Within r2SCAN+U, Mn<sub>2</sub>Fe<sub>3</sub>CrP<sub>6</sub>O<sub>24</sub> (P1) is found to have an elastic constant (C44) of 58.0 GPa, an elastic constant (C55) of 54.7 GPa, an elastic constant (C66) of 48.9 GPa, an elastic constant (C14) of 4.3 GPa, an elastic constant (C15) of 12.4 GPa and an elastic constant (C16) of -4.1 GPa.